Simulation summary

[PBEsol] L12 SnPt3: wavenumber of the lowest-lying optical phonon at the Brillouin zone centre (negative if imaginary) = 90.99 cm⁻¹
[PBEsol] Sr3HfVO7 [I4mm]: formation energy from the elements = -3.09 eV atom⁻¹
[PBE] PdHf2 [Fm-3m], on the lattice of PdAl2 (remark: without LO-TO splitting): highest phonon wavenumber at q = 0 (without LO–TO splitting) = 230 cm⁻¹
[PBE] GeSiN2O [Cm], -1.5% uniaxial strain along [100]: a = 5.589 Å, unit-cell parameter b = 9.207 Å, cell length c = 5.038 Å, density = 3.709 g/cm3, average distance from each atom to its closest neighbor = 1.720 Å, minimum first-shell coordination distance d_min of N = 1.725 Å
[rev-vdW-DF2] ordered MoSe0.25Te1.75 [P3m1]: hole eff. mass (directional harmonic avg.) = 1.604 m_0
[SevenNet-0 (machine-learned potential)] MnFeSn4 [I422]: formation energy from the elements = -0.02 eV atom⁻¹
[r2SCAN] Ru5Rh [C2/m], +2.4% biaxial strain in the (001) plane, other dimensions held: DOS within ~0.2 eV of E_F = 1.099 states/eV per atom, strain energy per atom = 36.05 meV atom⁻¹, mean in-plane normal stress in the tension-positive convention = 16.79 GPa
[PBE] CaCO3 (calcium carbonate) [Pnma], +2.4% biaxial strain in the (001) plane (remark: doubtful): hole eff. mass (directional harmonic avg.) = 2.951 m_0
[PBEsol] ordered Sn0.5Ge0.25Si0.25O2 [Cmm2]: wavenumber of the lowest-lying optical phonon at the Brillouin zone centre (negative if imaginary) = 131.6 cm⁻¹
[PBEsol] CsKHCl [P4mm]: formation energy from the elements = -1.07 eV atom⁻¹
[PBE] NbSi3C2Ge2 [P3m1], at 4 GPa: DOS within ~0.2 eV of E_F = 0.262 states/eV per atom
[PBE] cubic tungstia: wavenumber of the lowest-lying optical phonon at the Brillouin zone centre (negative if imaginary) = -289.0 cm⁻¹